Computed values

PBEsol gives Ga6N2SbAs3 in P1 an average DOS within approximately ±0.4 eV of the Fermi level of 0.082 states/eV per atom, a shear modulus (VRH average) of 46.73 GPa, a Hill-averaged Young's modulus of 118.1 GPa, a maximum zone-centre vibrational frequency of the computational cell of 580.7 1/cm, an excess enthalpy over a mechanical mixture of Imm2 Ga3NAs2 and Imm2 Ga3NSb2 of 16.03 meV per atom and a VRH Poisson's ratio of 0.264.
HSE06 predicts that W3VCN in Imm2, no. 44 (under biaxial strain of -1.5% in the (010) plane) has a theoretical energy gap of 0.00 eV.